When GaBN2 (P-4m2) (-1% uniaxial strain along [110]) is calculated with SCAN+rVV10 (remark: doubtful: the result may have an error that comes from the set-up or the analysis), the electron effective mass is 0.46 m_e.

When GaAlIn2Se4 (P1) (+1.6% (010) biaxial strain, out-of-plane dimension fixed) is calculated with DFT-r2SCAN, the electron effective mass is 0.21 m_e.

We ran DFT-HSE06 on Al5Sb3Se3 (Pmm2) (+2.4% axial strain along [010] at fixed cross-section) and found that its electron effective mass is 0.22 m_e.

When InHF2 (P63/mmc) is calculated with DFT-HSE06, the electron effective mass is 0.57 m_e.

We ran rVV10 on C4H4Cl2HgN2O (P21/c) (remark: doubtful: two programs disagree under rVV10) and found that its electron effective mass is 1.51 m_e.

We ran vdW-DF3-opt2 on BeMg5SSe5 (R3) and found that its electron effective mass is 0.20 m_e.

We ran mBJ on Al4Se4TeS (Pmm2) (+1.5% biaxial strain in the (100) plane) (remark: doubtful) and found that its electron effective mass is 0.32 m_e.

We ran MGGAC on Sr5SSe4 (Immm) (remark: doubtful) and found that its electron effective mass is 0.40 m_e.

We ran TPSS on SnGeSTe (Pm) (+1.5% uniaxial strain parallel to [010]) and found that its electron effective mass is 0.29 m_e.

When MgB2Te4 (I4/m) is calculated with DFT-HSE06, the electron effective mass is 0.34 m_e.

When BaBiCuS2Se (Cmcm) is calculated with DFT-PBEsol, the electron effective mass is 0.30 m_e.

When Sr4Sb2Se (I4/mmm) is calculated with SCAN, the electron effective mass is 0.15 m_e.

When Bi2SSe2 (C2/m) (at 0.5 GPa) is calculated with mTASK, the electron effective mass is 0.32 m_e.

We ran r²SCAN+D3(BJ) on As2Sb2Se3Te3 (P2/m) (remark: doubtful: the gap is so narrow that the bands may be inverted) and found that its electron effective mass is 0.18 m_e.

We ran GLLB-SC on SnGe3O8 (C2/m) (+2% uniaxial strain along [100]) and found that its electron effective mass is 0.26 m_e.

We ran DFT-r2SCAN on Cd2Ge3O8 (C2/m) (+1.2% uniaxial strain parallel to [100]) and found that its electron effective mass is 0.26 m_e.

We ran DFT-PBEsol on kyanite (Al2SiO5) (P-1) (under biaxial strain of -1% in the (001) plane) (remark: doubtful: a label or description may not fit the structure that was computed) and found that its electron effective mass is 0.41 m_e.

We ran r²SCAN+D3(BJ) on C4H12Br6O4Ta2 (P-1) (-4.5% (001) biaxial strain, out-of-plane dimension fixed) (remark: doubtful) and found that its electron effective mass is 4.41 m_e.

When Hg3SbI3 (Pm) is calculated with DFT-HSE06, the electron effective mass is 0.11 m_e.

When Sn3Ge5Se8 (P1) is calculated with r²SCAN+rVV10, the electron effective mass is 0.23 m_e.

When CH7F5N6O2S (P-1) (at 2 GPa) is calculated with DFT (LDA) (remark: doubtful), the electron effective mass is 7.62 m_e.

We ran WC on Hg3PI3 (Pm) and found that its electron effective mass is 0.11 m_e.

When NaCaIrH6 (P4/nmm) is calculated with DFT (LDA), the electron effective mass is 0.51 m_e.

We ran DFT (LDA) on scandium chloride (ScCl3) (P21/c) (at 8 GPa) and found that its electron effective mass is 2.20 m_e.

When InGaZnO4 (R3m) is calculated with GAM, the electron effective mass is 0.19 m_e. Experimentally, InGaZnO4 (amorphous) has an electron mass of 0.34 m_e.

When Cd4MgS4Te (I-4m2) is calculated with MS2, the electron effective mass is 0.16 m_e.

We ran DFT-PBEsol on calcium tellurite (CaTeO3) (P21/c) and found that its electron effective mass is 0.98 m_e.

When urea (CH4N2O) (P-421m) (at 2 GPa) is calculated with MGGAC, the electron effective mass is 0.75 m_e.

We ran DFT-r2SCAN on Mg3CoO4 (Cmmm) (remark: doubtful: the run may have ended in a false, metastable or unconverged electronic or spin state) and found that its electron effective mass is 1.70 m_e.

We ran DFT-PBEsol on NiSr3O4 (R-3c) (at the lattice parameters of Ba3NiO4) (remark: doubtful) and found that its electron effective mass is 4.16 m_e.

When CsBe4As3 (P4/mmm) is calculated with mBEEF, the electron effective mass is 0.25 m_e.

We ran DFT-HSE06 on ZnHgSSe (P63mc) and found that its electron effective mass is 0.10 m_e.